Computed values

1. wurtzite GaN in P63mc, Cd on Ga's site next to Sn on Ga's site, charge +1, spin 1/2, about Cs symmetry, nucleus: N with 3 Ga at 1.95 Å and 1 Cd at 2.25 Å, with the most spin: r2SCAN on HSE06 geometries ¹⁴N nuclear quadrupole coupling constant 2.08 MHz, Voronoi spin population of the atom 0.375 electrons
2. hexagonal boron nitride, hydrogen–carbon defect pair (H_i–C_N), at the measured lattice, charge -1, spin 1/2, about C3v symmetry, nucleus: N with 3 B at 1.43 to 1.45 Å, 3.02 Å from the atom with the most spin, mean of 6 alike: r2SCAN on HSE06 geometries (remark: this charge is never the stable one) ¹⁴N nuclear quadrupole coupling constant -0.35 MHz, Voronoi spin population of the atom 0.000 electrons
3. aluminium nitride (AlN), magnesium–gallium defect pair (Mg_Al–Ga_Al), charge 0, spin 1/2, about Cs symmetry, nucleus: N with 3 Al at 1.84 to 1.88 Å and 1 Mg at 1.99 Å, 3.31 Å from the atom with the most spin, mean of 2 alike: DD-PBE0 on HSE06 geometries (remark: the sign means little, as η is near 1) ¹⁴N nuclear quadrupole coupling constant 0.52 MHz